Simulation summary

formula & symmetry & functional & bulk modulus [GPa] \\
\hline
Ga$_6$As$_5$N & P31m, #157 & DFT-PBEsol & 80 \\
Mg8S6TeSe & I-42m & DFT-PBEsol & 53 \\
PdPt$_3$ & P6$_3$/mmc, #194 & EAM (force field) & 269 \\
SnAu$_2$BaS$_4$ & I222, #23 & PET-OMat-S (machine-learned potential) & 25 \\